First-principles data

Crystal  Symmetry  System  Method  Remark  low-frequency dielectric constant  experiment
Na2MoO2Te2  C2/c, monoclinic  -  r²SCAN  -  7  -
cubic barium zirconium oxide  -  -  PBEsol  -  74  static permittivity 43 (cubic perovskite)
silver lanthanum double molybdate  I-4, tetragonal  +3% biaxial strain in the (001) plane, other dimensions held  r²SCAN  -  16  -
RhAl3S6  R-3, rhombohedral  +0.8% uniaxial strain along [0001]  PBEsol  doubtful  17  -
NaBaSF  P4/nmm  -  r²SCAN  -  11  -
LaLuCu2O2Se2  P4mm, tetragonal  -1% biaxial strain in the (100) plane  r2SCAN+D4  -  19  -
ordered Mg0.25Cd0.75S0.75Se0.25  P3m1, trigonal  +2.4% biaxial strain in the (0001) plane, other dimensions held  r²SCAN  -  9  -
Li2AgBiBr6  R3, rhombohedral  on the lattice of Li2AgBiCl6  r²SCAN  -  11  -
In2Al3Sb5  I-4m2  -  PBEsol  doubtful  17  -
KSbS2  P-3m1, trigonal  -  PBEsol  doubtful: two programs disagree under PBEsol  68  -
HfZr2PbO8  I-42m  at 10 GPa  r²SCAN  -  44  -
Na2PbBr4  Cmmm, orthorhombic  -  PBEsol  -  10  -
Ca2SnGeTe4  P2/m  -  PBEsol  doubtful  44  -
cubic potassium metatantalate  -  -  r2SCAN+D3(BJ)  -  529  static permittivity 242 (cubic perovskite)
ZnTe  P42/mnm  -  r²SCAN  -  10  ZnTe (zincblende): static permittivity 10.1 (unclamped)
Mg3Zn3SnO8  C2/m  on the lattice of Mg3Zn3GeO8  r²SCAN  -  12  -
MgZn5S2Se4  Cm, monoclinic  -  r²SCAN  -  9  -
ordered Mg2Ta0.5Nb0.5N3  Cm, monoclinic  +2.4% biaxial strain in the (100) plane  r²SCAN  -  10  -
SrMg2F6  P-31m, trigonal  -  PBEsol  -  6  -
Zn4SeS2Te  I-4  +1% biaxial strain in the (100) plane  PBEsol  -  10  -
3R β-CuCNS  R3m  +2% uniaxial strain along [11-20], other dimensions held  PBEsol  -  6  -
NaAlAsH  P6_3mc, hexagonal  -  r²SCAN  -  10  -
Rb4I3BrF4  Amm2, orthorhombic  +1% uniaxial strain along [001]  PBEsol  -  10  -
Sr2ZnO3  Pnma, orthorhombic  +2% biaxial strain in the (100) plane, other dimensions held  PBEsol  -  16  -